gas-phase abstraction from AlF$_3$ by SiCl$_3$ to form AlF$_2$ and SiCl$_3$F was studied in CCSD(T)//ωB97X-D3(BJ), where its enthalpy of reaction at 298 K equals 1.7 kJ mol⁻¹.
Within r2SCAN + T-matrix and Boltzmann transport, As on O's site in α-Al2O3 (R-3c) (charge -1, no free-carrier scattering, averaged over directions) (remark: this method missed its lab check on dopants that give free carriers; the defect's scattering is probably a little low) is found to have a defect concentration giving Δκ$_L$/κ$_L$,0 = −10% at 300 K of 1.4e+19 per cm³ and a defect concentration giving Δκ$_L$/κ$_L$,0 = −50% at 300 K of 2.2e+20 per cm³.
Within hybrid DFT (HSE06), a regular Hf-O bond near the interface of amorphous HfO2 on amorphous InGa3Zn2O8 (1.6 Å into the amorphous HfO2 from interface 2, total charge 0, reaction: Hf-O + HF → Hf-F + H-O) (remark: one path at one site in one model; the start was held apart, and is no minimum; not checked against measurements) is found to have a reaction energy, ΔE of -1.14 eV.
Within r2SCAN with half a core hole, an O atom (of a hydroxyl; neighbours Zn at 2.05 Å (which has 4 O), In at 2.10 Å (5 O), Zn at 2.10 Å (4 O); H at 1.042 Å; 1.04 Å from the defect) at interstitial H (charge +1; as a hydroxyl; nearest metals Zn at 2.5 Å, In at 2.6 Å, Ga at 2.6 Å, Zn at 2.6 Å and Zn at 2.8 Å) in amorphous InGaZnO4 of low density (4.75 g/cm³) (remark: such values missed their lab check; a learned potential made the glass; includes a lasting rearrangement of the glass) is found to have an O K-edge absorption onset shift relative to the same atom without the defect of 1.38 eV and an O K-edge absorption centroid shift relative to the same atom without the defect of 1.58 eV.
Within r2SCAN-D4//ωB97X-D3(BJ), the gas-phase ion-pair formation e⁻ + WO2 → WO⁺ + O⁻ + e⁻ (remark: not checked against measurements) is found to have a thermochemical threshold at 0 K of 13.42 eV.
Within PBEsol + a wind-force scattering model, the hop of a host Mo atom into an adjacent Mo vacancy in Mo$_5$Si$_3$ (I4/mcm) (Mo(16k) → equivalent Mo site, jump distance 2.86 Å, fractional displacement (0, 0.15, -0.5)) (remark: the same calculation in r2SCAN missed its lab check; its sign is often wrong in transition metals) is found to have an electron-wind coefficient K = Z*$_{wind}$ ρ for current along the jump (negative for a push along the electron flow) of -220 μΩ cm.
Within rev-vdW-DF2, BH$_2$F on W(110) is found to have a minimum bond length from adsorbed-species boron to surface tungsten of 2.31 Å, a minimum bond length from adsorbed-species hydrogen to surface tungsten of 1.86 Å, a longest B–H bond in the adsorbed species of 1.36 Å and a r(B–F) within the adsorbate of 1.37 Å.
Within harmonic transition-state theory on rev-vdW-DF2, HCl* → Cl* + H* on Si-terminated Mo$_3$Si(110) (remark: this method missed its lab check on barriers; the saddle is mainly another motion than the bond's breaking) is found to have a log10(k$_f$/s⁻¹) at 200 °C of 12.7, a log10(k$_f$/s⁻¹) at 300 °C of 12.8, a log10(k$_f$/s⁻¹) at 400 °C of 12.8, a log10 of the reverse rate coefficient in s⁻¹ per surface site at 300 °C, for unit coverages of the reacting species of 6.5 and a log10 of the reactive sticking coefficient at 300 °C of -0.1.
the TS3 structure on the Ga–P cleavage pathway of GaCl$_2$(H$_2$O)-PH$_2$ (a molecular model of GaP) reacting with HBr in water (3 further explicit waters, etchant at 1 mol/L, its parts already together, a path on which the metal first binds the new group; at this point: Ga-P breaks) was studied in ωB97M-V/SMD//B3LYP-D4, where its Ga-P Wiberg bond order (bond to the leaving group) equals 0.25, its central Ga atomic charge (IAO) equals 0.76 e and its net atomic charge of the leaving P from IAO population analysis equals 0.14 e.
Within rev-vdW-DF2, pseudomorphic Ti on Au(110) (remark: the same calculation in r2SCAN+rVV10 missed its lab check on wetting) is found to have a formation energy per atom of monolayer 1 relative to the unstrained bulk metal (negative = wetting) of -0.02 eV, a layer-resolved formation energy per atom, ML 2, relative to unstrained bulk metal of 0.33 eV, a layer-resolved formation energy per atom, ML 3, relative to unstrained bulk metal of -0.46 eV, an excess surface energy of the monolayer-covered substrate over the bare substrate, bulk-metal reference of -0.03 J/m2, an energy released per atom on forming the first monolayer from free gas-phase atoms (positive if exothermic) of 5.41 eV and an energy per atom to bury the first monolayer beneath the top substrate layer of -0.81 eV.
The (Sb$_{\mathrm{Si}}$–N$_{\mathrm{i}}$) defect complex in c-Si (charge +2, Cs symmetry, local vibrational mode: the 2nd highest of 2) was studied in DFT (r2SCAN), where its wave number within the harmonic approximation equals 841 cm^-1, its harmonic vibrational frequency (64-site supercell, single k-point) equals 854 cm^-1 and its harmonic wavenumber after ¹⁴N → ¹⁵N isotopic substitution at the defect N atom equals 819 cm^-1.
SrNiSn$_3$ (I4mm) (at the r2SCAN equilibrium geometry) was studied in LAK, where its G/A (ballistic) across (001) equals 0.303 ×10¹⁵ S/m², its G/A (ballistic) across (100) equals 0.383 ×10¹⁵ S/m², its G/A (ballistic) across (110) equals 0.383 ×10¹⁵ S/m², its G/A (ballistic) across (101) equals 0.382 ×10¹⁵ S/m² and its G/A (ballistic) across (111) equals 0.385 ×10¹⁵ S/m².
An O atom (bonded to 2 In and 2 Ga; to 1 In and 2 Ga without the defect; 2.87 Å from the defect) at an O vacancy (charge +2; the missing O was bonded to 2 In and 1 Ga; nearest metals In at 2.3 Å, Ga at 2.4 Å, In at 2.4 Å, In at 2.7 Å and Ga at 3.5 Å) in amorphous 2:1:1 indium-gallium-zinc oxide was studied in DFT (r2SCAN) (remark: such values missed their lab check; a learned potential made the glass; includes a lasting rearrangement of the glass), where its oxygen-17 quadrupolar coupling C_Q equals -2.35 MHz and its η$_Q$ equals 0.32.
Within binary-encounter-Bethe (BEB) theory on Hartree-Fock orbitals with an ωB97M-V threshold, gaseous SiCl(NH2) (name: amidochlorosilicon) (remark: not checked against measurements) is found to have a peak total electron-impact ionisation cross-section of 8.91 Å² and an electron energy E$_{max}$ at peak ionization cross section of 67 eV.
Zr_Ru in Ru(0001) (site depth 2.1 Å) was studied in BEEF-vdW on rescaled rev-vdW-DF2 geometries (remark: the same calculation in rev-vdW-DF2 missed its lab check on pure metals), where its reaction energy ΔE for host + Zr(s) → Zr-substituted host + Ru(s) equals -0.80 eV and its energy of segregation from the corresponding site 4.2 Å deep to this site (negative if favorable) equals -0.47 eV.
the reaction Mo(N(CH3)2)2* + H* → Mo(N(CH3)2)* + HN(CH3)2* on Mo(110) was studied in rev-vdW-DF2 (remark: the saddle is only one stage's, and another may be higher; DFT didn't follow the whole path), where its d(Mo–N) at the transition state for the bond being cleaved equals 3.04 Å, its d(N–H) at the transition state for the incipient bond equals 1.04 Å, its rigid-slab imaginary frequency at the first-order saddle point, given as a positive number equals 100 cm^-1, its Bader charge on the adsorbate in the transition state (net) equals -0.30 e and its ΔZPE‡ (forward) equals 0.13 eV.